Relaxed structures from a DFT study of CH3CHCH adsorbed on Al-terminated D023-ZrAl3(110)

They can include metastable forms and reference structures, such as a clean host or a free molecule. Learned potentials proposed many of the starting structures, and made any amorphous part.

A slab (Al66C3H5Zr18), relaxed in rev-vdW-DF2 with the first 48 atoms held:
92
Lattice="12.1265 0 0 -0.2084 12.1247 0 0 0 25" pbc="T T F"
Al 6.063 0 6
Al 0.993 1.01 6
Al 8.05 2.021 6
Al 2.979 3.031 6
Al 10.036 4.042 6
Al 4.966 5.052 6
Al -0.104 6.062 6
Al 6.952 7.073 6
Al 1.882 8.083 6
Al 8.938 9.094 6
Al 3.869 10.104 6
Al 10.925 11.114 6
Al 3.529 0.505 7.417
Zr 10.662 1.439 7.417
Zr 5.437 2.602 7.417
Al 0.444 3.537 7.417
Al 7.502 4.546 7.417
Zr 2.508 5.481 7.417
Zr 9.41 6.644 7.417
Al 4.416 7.579 7.417
Al 11.474 8.588 7.417
Zr 6.481 9.523 7.417
Zr 1.256 10.685 7.417
Al 8.389 11.62 7.417
Al 6.063 0 8.834
Al 0.993 1.01 8.834
Al 8.05 2.021 8.834
Al 2.979 3.031 8.834
Al 10.036 4.042 8.834
Al 4.966 5.052 8.834
Al -0.104 6.062 8.834
Al 6.952 7.073 8.834
Al 1.882 8.083 8.834
Al 8.938 9.094 8.834
Al 3.869 10.104 8.834
Al 10.925 11.114 8.834
Zr 3.451 0.581 10.25
Al 10.584 1.516 10.25
Al 5.515 2.525 10.25
Zr 0.522 3.46 10.25
Zr 7.423 4.623 10.25
Al 2.43 5.558 10.25
Al 9.488 6.567 10.25
Zr 4.495 7.502 10.25
Zr 11.396 8.665 10.25
Al 6.403 9.599 10.25
Al 1.334 10.608 10.25
Zr 8.467 11.543 10.25
Al 6.06 0 11.587
Al 8.05 2.02 11.585
Al 10.04 4.037 11.591
Al -0.103 6.057 11.586
Al 1.88 8.082 11.583
Al 3.865 10.106 11.59
Al 1.015 1.029 11.736
Al 2.967 3.02 11.702
Al 4.979 5.064 11.731
Al 6.939 7.059 11.722
Al 8.95 9.107 11.723
Al 10.915 11.105 11.724
Zr 2.497 5.485 13.049
Zr 1.26 10.672 13.044
Zr 10.657 1.443 13.051
Zr 5.443 2.59 13.053
Zr 9.421 6.628 13.054
Zr 6.464 9.533 13.055
Al 3.465 0.554 13.314
Al 0.503 3.471 13.306
Al 7.444 4.6 13.41
Al 4.479 7.513 13.424
Al 11.411 8.643 13.414
Al 8.448 11.558 13.417
Al 8.051 2.017 14.229
Al 10.04 4.031 14.249
Al -0.103 6.06 14.238
Al 1.882 8.08 14.227
Al 3.856 10.103 14.247
Al 5.851 12.123 14.244
Al 6.946 7.06 14.534
Al 8.944 9.098 14.536
Al 10.909 11.095 14.547
Al 0.958 0.952 14.634
Al 3.02 3.097 14.572
Al 4.987 5.053 14.553
C 2.079 1.797 16.098
H 1.059 3.651 16.392
H 2.883 1.171 16.523
C 1.889 3.013 16.725
H 2.912 4.562 17.828
C 2.641 3.499 17.924
H 3.552 2.91 18.101
H 1.999 3.416 18.819

A slab (Al66C3H5Zr18), relaxed in rev-vdW-DF2 with the first 48 atoms held:
92
Lattice="12.1265 0 0 -0.2084 12.1247 0 0 0 25" pbc="T T F"
Al 6.063 0 6
Al 0.993 1.01 6
Al 8.05 2.021 6
Al 2.979 3.031 6
Al 10.036 4.042 6
Al 4.966 5.052 6
Al -0.104 6.062 6
Al 6.952 7.073 6
Al 1.882 8.083 6
Al 8.938 9.094 6
Al 3.869 10.104 6
Al 10.925 11.114 6
Al 3.529 0.505 7.417
Zr 10.662 1.439 7.417
Zr 5.437 2.602 7.417
Al 0.444 3.537 7.417
Al 7.502 4.546 7.417
Zr 2.508 5.481 7.417
Zr 9.41 6.644 7.417
Al 4.416 7.579 7.417
Al 11.474 8.588 7.417
Zr 6.481 9.523 7.417
Zr 1.256 10.685 7.417
Al 8.389 11.62 7.417
Al 6.063 0 8.834
Al 0.993 1.01 8.834
Al 8.05 2.021 8.834
Al 2.979 3.031 8.834
Al 10.036 4.042 8.834
Al 4.966 5.052 8.834
Al -0.104 6.062 8.834
Al 6.952 7.073 8.834
Al 1.882 8.083 8.834
Al 8.938 9.094 8.834
Al 3.869 10.104 8.834
Al 10.925 11.114 8.834
Zr 3.451 0.581 10.25
Al 10.584 1.516 10.25
Al 5.515 2.525 10.25
Zr 0.522 3.46 10.25
Zr 7.423 4.623 10.25
Al 2.43 5.558 10.25
Al 9.488 6.567 10.25
Zr 4.495 7.502 10.25
Zr 11.396 8.665 10.25
Al 6.403 9.599 10.25
Al 1.334 10.608 10.25
Zr 8.467 11.543 10.25
Al 6.068 0 11.587
Al 8.055 2.021 11.589
Al 10.038 4.044 11.584
Al -0.104 6.068 11.582
Al 1.879 8.088 11.584
Al 3.868 10.104 11.584
Al 1.003 1.019 11.724
Al 2.969 3.017 11.723
Al 4.981 5.065 11.722
Al 6.94 7.059 11.732
Al 8.948 9.103 11.697
Al 10.903 11.097 11.737
Zr 10.659 1.455 13.042
Zr 6.473 9.534 13.044
Zr 5.455 2.591 13.056
Zr 2.499 5.496 13.05
Zr 9.423 6.644 13.054
Zr 1.259 10.681 13.055
Al 11.403 8.666 13.334
Al 8.458 11.564 13.301
Al 3.471 0.566 13.417
Al 0.508 3.481 13.414
Al 7.442 4.613 13.426
Al 4.478 7.523 13.409
Al 8.065 2.017 14.246
Al 10.038 4.046 14.228
Al -0.101 6.066 14.229
Al 1.884 8.09 14.23
Al 3.869 10.107 14.228
Al 5.861 12.123 14.242
Al 1.01 1.031 14.547
Al 2.976 3.026 14.536
Al 4.975 5.066 14.537
Al 6.933 7.074 14.558
Al 8.895 9.037 14.586
Al 10.964 11.172 14.661
C 9.743 10.441 16.112
H 8.866 11.082 16.299
H 11.764 8.622 16.356
C 9.812 9.339 16.942
H 10.7 7.366 17.071
C 10.984 8.43 17.106
H 8.991 9.17 17.654
H 11.424 8.609 18.105

A slab (Al66C3H5Zr18), relaxed in rev-vdW-DF2 with the first 48 atoms held:
92
Lattice="12.1265 0 0 -0.2084 12.1247 0 0 0 25" pbc="T T F"
Al 6.063 0 6
Al 0.993 1.01 6
Al 8.05 2.021 6
Al 2.979 3.031 6
Al 10.036 4.042 6
Al 4.966 5.052 6
Al -0.104 6.062 6
Al 6.952 7.073 6
Al 1.882 8.083 6
Al 8.938 9.094 6
Al 3.869 10.104 6
Al 10.925 11.114 6
Al 3.529 0.505 7.417
Zr 10.662 1.439 7.417
Zr 5.437 2.602 7.417
Al 0.444 3.537 7.417
Al 7.502 4.546 7.417
Zr 2.508 5.481 7.417
Zr 9.41 6.644 7.417
Al 4.416 7.579 7.417
Al 11.474 8.588 7.417
Zr 6.481 9.523 7.417
Zr 1.256 10.685 7.417
Al 8.389 11.62 7.417
Al 6.063 0 8.834
Al 0.993 1.01 8.834
Al 8.05 2.021 8.834
Al 2.979 3.031 8.834
Al 10.036 4.042 8.834
Al 4.966 5.052 8.834
Al -0.104 6.062 8.834
Al 6.952 7.073 8.834
Al 1.882 8.083 8.834
Al 8.938 9.094 8.834
Al 3.869 10.104 8.834
Al 10.925 11.114 8.834
Zr 3.451 0.581 10.25
Al 10.584 1.516 10.25
Al 5.515 2.525 10.25
Zr 0.522 3.46 10.25
Zr 7.423 4.623 10.25
Al 2.43 5.558 10.25
Al 9.488 6.567 10.25
Zr 4.495 7.502 10.25
Zr 11.396 8.665 10.25
Al 6.403 9.599 10.25
Al 1.334 10.608 10.25
Zr 8.467 11.543 10.25
Al 8.053 2.009 11.584
Al 10.034 4.04 11.584
Al -0.104 6.061 11.583
Al 1.887 8.08 11.583
Al 3.879 10.104 11.629
Al 5.83 12.123 11.601
Al 1.016 1.023 11.716
Al 2.971 3.016 11.715
Al 4.982 5.077 11.717
Al 6.937 7.079 11.729
Al 8.94 9.115 11.73
Al 10.909 11.101 11.722
Zr 10.684 1.455 13.045
Zr 5.454 2.613 13.035
Zr 2.498 5.474 13.041
Zr 9.421 6.64 13.045
Zr 1.261 10.676 13.046
Zr 6.45 9.568 13.145
Al 3.496 0.551 13.337
Al 0.529 3.464 13.436
Al 7.445 4.616 13.384
Al 4.452 7.505 13.351
Al 11.413 8.652 13.387
Al 8.491 11.58 13.418
Al 8.118 2.076 14.23
Al 10.059 4.057 14.235
Al 12.019 6.056 14.233
Al 1.841 8.035 14.236
Al 6.176 0.186 14.283
Al 3.715 10.017 14.3
Al 1.042 1.009 14.55
Al 2.995 3 14.548
Al 4.983 5.067 14.537
Al 6.953 7.029 14.535
Al 8.987 9.099 14.539
Al 10.939 11.108 14.548
C 5.381 10.507 15.295
H 6.257 9.786 15.36
C 5.494 11.476 16.318
H 4.599 12.048 16.596
H 7.575 11.16 16.836
C 6.641 11.527 17.289
H 7.019 0.421 17.666
H 6.422 10.886 18.163

A slab (Al66C3H5Zr18), relaxed in rev-vdW-DF2 with the first 48 atoms held:
92
Lattice="12.1265 0 0 -0.2084 12.1247 0 0 0 25" pbc="T T F"
Al 6.063 0 6
Al 0.993 1.01 6
Al 8.05 2.021 6
Al 2.979 3.031 6
Al 10.036 4.042 6
Al 4.966 5.052 6
Al -0.104 6.062 6
Al 6.952 7.073 6
Al 1.882 8.083 6
Al 8.938 9.094 6
Al 3.869 10.104 6
Al 10.925 11.114 6
Al 3.529 0.505 7.417
Zr 10.662 1.439 7.417
Zr 5.437 2.602 7.417
Al 0.444 3.537 7.417
Al 7.502 4.546 7.417
Zr 2.508 5.481 7.417
Zr 9.41 6.644 7.417
Al 4.416 7.579 7.417
Al 11.474 8.588 7.417
Zr 6.481 9.523 7.417
Zr 1.256 10.685 7.417
Al 8.389 11.62 7.417
Al 6.063 0 8.834
Al 0.993 1.01 8.834
Al 8.05 2.021 8.834
Al 2.979 3.031 8.834
Al 10.036 4.042 8.834
Al 4.966 5.052 8.834
Al -0.104 6.062 8.834
Al 6.952 7.073 8.834
Al 1.882 8.083 8.834
Al 8.938 9.094 8.834
Al 3.869 10.104 8.834
Al 10.925 11.114 8.834
Zr 3.451 0.581 10.25
Al 10.584 1.516 10.25
Al 5.515 2.525 10.25
Zr 0.522 3.46 10.25
Zr 7.423 4.623 10.25
Al 2.43 5.558 10.25
Al 9.488 6.567 10.25
Zr 4.495 7.502 10.25
Zr 11.396 8.665 10.25
Al 6.403 9.599 10.25
Al 1.334 10.608 10.25
Zr 8.467 11.543 10.25
Al 6.063 0.004 11.632
Al 8.044 2.003 11.584
Al 10.036 4.044 11.593
Al -0.098 6.066 11.585
Al 1.878 8.079 11.585
Al 3.858 10.104 11.586
Al 1.004 1.02 11.718
Al 2.986 3 11.735
Al 4.989 5.049 11.706
Al 6.94 7.065 11.717
Al 8.951 9.119 11.716
Al 10.899 11.11 11.72
Zr 9.434 6.666 13.043
Zr 6.464 9.536 13.039
Zr 1.231 10.661 13.036
Zr 10.649 1.465 13.068
Zr 2.532 5.467 13.078
Zr 5.5 2.572 13.185
Al 3.472 0.491 13.268
Al 4.458 7.563 13.339
Al 0.507 3.476 13.402
Al 7.44 4.691 13.396
Al 11.398 8.661 13.433
Al 8.412 11.597 13.371
Al 8.117 2.181 14.246
Al -0.087 6.07 14.242
Al 1.865 8.07 14.242
Al 3.801 10.062 14.249
Al 10.059 4.105 14.252
Al 5.744 11.937 14.345
Al 1.042 1.017 14.53
Al 4.965 5.174 14.49
Al 6.95 7.118 14.531
Al 8.935 9.138 14.544
Al 3.06 2.991 14.565
Al 10.892 11.119 14.552
C 6.314 1.542 15.241
C 5.176 2.388 15.728
H 7.112 1.458 16.023
H 4.354 1.742 16.106
H 6.416 4.006 16.532
C 5.542 3.395 16.817
H 4.713 4.08 17.067
H 5.805 2.865 17.752

A slab (Al66C3H5Zr18), relaxed in rev-vdW-DF2 with the first 48 atoms held:
92
Lattice="12.1265 0 0 -0.2084 12.1247 0 0 0 25" pbc="T T F"
Al 6.063 0 6
Al 0.993 1.01 6
Al 8.05 2.021 6
Al 2.979 3.031 6
Al 10.036 4.042 6
Al 4.966 5.052 6
Al -0.104 6.062 6
Al 6.952 7.073 6
Al 1.882 8.083 6
Al 8.938 9.094 6
Al 3.869 10.104 6
Al 10.925 11.114 6
Al 3.529 0.505 7.417
Zr 10.662 1.439 7.417
Zr 5.437 2.602 7.417
Al 0.444 3.537 7.417
Al 7.502 4.546 7.417
Zr 2.508 5.481 7.417
Zr 9.41 6.644 7.417
Al 4.416 7.579 7.417
Al 11.474 8.588 7.417
Zr 6.481 9.523 7.417
Zr 1.256 10.685 7.417
Al 8.389 11.62 7.417
Al 6.063 0 8.834
Al 0.993 1.01 8.834
Al 8.05 2.021 8.834
Al 2.979 3.031 8.834
Al 10.036 4.042 8.834
Al 4.966 5.052 8.834
Al -0.104 6.062 8.834
Al 6.952 7.073 8.834
Al 1.882 8.083 8.834
Al 8.938 9.094 8.834
Al 3.869 10.104 8.834
Al 10.925 11.114 8.834
Zr 3.451 0.581 10.25
Al 10.584 1.516 10.25
Al 5.515 2.525 10.25
Zr 0.522 3.46 10.25
Zr 7.423 4.623 10.25
Al 2.43 5.558 10.25
Al 9.488 6.567 10.25
Zr 4.495 7.502 10.25
Zr 11.396 8.665 10.25
Al 6.403 9.599 10.25
Al 1.334 10.608 10.25
Zr 8.467 11.543 10.25
Al 8.05 2.02 11.627
Al 10.023 4.037 11.59
Al -0.099 6.063 11.59
Al 1.886 8.089 11.584
Al 3.863 10.101 11.585
Al 5.853 12.116 11.586
Al 0.99 1.041 11.722
Al 2.972 3.017 11.721
Al 4.993 5.062 11.718
Al 6.948 7.043 11.719
Al 8.947 9.1 11.711
Al 10.898 11.121 11.722
Zr 5.454 2.583 13.049
Zr 2.534 5.506 13.039
Zr 6.454 9.495 13.035
Zr 9.439 6.627 13.063
Zr 1.238 10.711 13.084
Zr 10.607 1.498 13.167
Al 3.513 0.544 13.33
Al 8.38 11.546 13.281
Al 0.589 3.476 13.382
Al 7.485 4.564 13.377
Al 4.493 7.503 13.434
Al 11.409 8.653 13.415
Al -0.033 6.085 14.245
Al 1.892 8.099 14.239
Al 3.854 10.085 14.244
Al 5.814 12.053 14.249
Al 7.889 1.885 14.345
Al 10.21 4.121 14.259
Al 1.117 1.011 14.531
Al 3.015 3.029 14.542
Al 5.01 5.05 14.546
Al 6.961 7.036 14.549
Al 8.935 9.122 14.51
Al 10.891 11.208 14.538
C 9.643 2.34 15.219
C 10.553 1.232 15.688
H 9.396 3.055 16.041
H 11.486 1.648 16.129
H 8.772 11.993 16.393
C 9.924 0.315 16.749
H 10.382 11.617 17.072
H 9.699 0.903 17.657
